1. Li2LaNpTe4 (space group P2/m): r2SCAN+rVV10 shifted to the HSE06 gap refractive index n (λ → ∞) 2.78, clamped-ion dielectric permittivity ε(∞) 7.72, RI at 589 nm 3.30, optical birefringence (λ → ∞) 0.194, refractive-index anisotropy at 589 nm 0.505, threshold energy for direct absorption of 1 per micrometer 1.84 eV
2. monoclinic ReTlO4 (space group P21/c): r2SCAN shifted to the HSE06 gap refractive index n (λ → ∞) 2.04, clamped-ion dielectric permittivity ε(∞) 4.17, RI at 589 nm 2.11, optical birefringence (λ → ∞) 0.029, refractive-index anisotropy at 589 nm 0.039, Abbe number 22
3. triclinic C7H10FN3O3S (space group P-1): r2SCAN+rVV10 shifted to the HSE06 gap refractive index n (λ → ∞) 1.68, clamped-ion dielectric permittivity ε(∞) 2.81, RI at 589 nm 1.71, optical birefringence (λ → ∞) 0.185, refractive-index anisotropy at 589 nm 0.205, Abbe number 31
4. triclinic C16H12Mn3N2O16 (space group P-1): r2SCAN+rVV10 shifted to the HSE06 gap refractive index n (λ → ∞) 1.77, clamped-ion dielectric permittivity ε(∞) 3.13, RI at 589 nm 1.82, optical birefringence (λ → ∞) 0.273, refractive-index anisotropy at 589 nm 0.316, threshold energy for direct absorption of 1 per micrometer 2.67 eV
5. rhombohedral VK3O3Se (space group R3c): r2SCAN shifted to the HSE06 gap refractive index n (λ → ∞) 1.82, clamped-ion dielectric permittivity ε(∞) 3.29, RI at 589 nm 1.87, optical birefringence (λ → ∞) 0.080, refractive-index anisotropy at 589 nm 0.119, Abbe number 19
6. cubic SnPtYLi (space group F-43m): r2SCAN shifted to the HSE06 gap refractive index n (λ → ∞) 4.16, clamped-ion dielectric permittivity ε(∞) 17.3, RI at 589 nm 5.11, threshold energy for direct absorption of 1 per micrometer 1.63 eV, calculated absorption onset relative to the band gap 0.66 eV, threshold energy for direct absorption of 10 per micrometer 1.64 eV
7. monoclinic Au2PtMgO4 (space group P2/m): r2SCAN shifted to the HSE06 gap refractive index n (λ → ∞) 3.02, clamped-ion dielectric permittivity ε(∞) 9.10, RI at 589 nm 2.92, optical birefringence (λ → ∞) 0.386, refractive-index anisotropy at 589 nm 0.436, threshold energy for direct absorption of 1 per micrometer 1.49 eV
8. rhombohedral MgCaTe2 (space group R-3m): r2SCAN+rVV10 shifted to the HSE06 gap refractive index n (λ → ∞) 2.61, clamped-ion dielectric permittivity ε(∞) 6.83, RI at 589 nm 2.83, optical birefringence (λ → ∞) 0.015, refractive-index anisotropy at 589 nm 0.025, threshold energy for direct absorption of 1 per micrometer 3.31 eV
9. monoclinic YP5 (space group P21/m): r2SCAN shifted to the HSE06 gap refractive index n (λ → ∞) 3.29, clamped-ion dielectric permittivity ε(∞) 10.8, RI at 589 nm 3.71, optical birefringence (λ → ∞) 0.154, refractive-index anisotropy at 589 nm 0.419, threshold energy for direct absorption of 1 per micrometer 1.38 eV
10. Rb2ZnSiTe4 (space group I-42m): r2SCAN+rVV10 shifted to the HSE06 gap refractive index n (λ → ∞) 2.49, clamped-ion dielectric permittivity ε(∞) 6.20, RI at 589 nm 2.74, optical birefringence (λ → ∞) 0.260, refractive-index anisotropy at 589 nm 0.326, threshold energy for direct absorption of 1 per micrometer 2.51 eV
11. monoclinic FeAg2SrF8 (space group P2/m): r2SCAN+U shifted to the HSE06 gap refractive index n (λ → ∞) 2.30, clamped-ion dielectric permittivity ε(∞) 5.31, RI at 589 nm 1.50, optical birefringence (λ → ∞) 1.571, refractive-index anisotropy at 589 nm 0.776, threshold energy for direct absorption of 1 per micrometer 0.86 eV
12. trigonal SnPbBa (space group P3m1): r2SCAN shifted to the HSE06 gap refractive index n (λ → ∞) 7.19, clamped-ion dielectric permittivity ε(∞) 51.7, RI at 589 nm 4.03, optical birefringence (λ → ∞) 2.952, refractive-index anisotropy at 589 nm 0.887, threshold energy for direct absorption of 1 per micrometer 0.23 eV
13. CsO2 (space group C2/m): r2SCAN shifted to the HSE06 gap refractive index n (λ → ∞) 1.70, clamped-ion dielectric permittivity ε(∞) 2.89, RI at 589 nm 1.99, optical birefringence (λ → ∞) 0.318, refractive-index anisotropy at 589 nm 0.601, threshold energy for direct absorption of 1 per micrometer 2.49 eV
14. cubic FeSr2H6 (space group Fm-3m): r2SCAN shifted to the HSE06 gap refractive index n (λ → ∞) 1.91, clamped-ion dielectric permittivity ε(∞) 3.64, RI at 589 nm 1.95, Abbe number 34, threshold energy for direct absorption of 1 per micrometer 4.16 eV, calculated absorption onset relative to the band gap 0.43 eV
15. PrTm3S6 (space group P21/m): r2SCAN shifted to the HSE06 gap refractive index n (λ → ∞) 2.49, clamped-ion dielectric permittivity ε(∞) 6.22, RI at 589 nm 2.66, optical birefringence (λ → ∞) 0.023, refractive-index anisotropy at 589 nm 0.034, threshold energy for direct absorption of 1 per micrometer 2.47 eV
16. ScSe2 (space group C2/m): r2SCAN shifted to the HSE06 gap refractive index n (λ → ∞) 2.99, clamped-ion dielectric permittivity ε(∞) 8.93, RI at 589 nm 3.52, optical birefringence (λ → ∞) 0.609, refractive-index anisotropy at 589 nm 0.909, threshold energy for direct absorption of 1 per micrometer 2.04 eV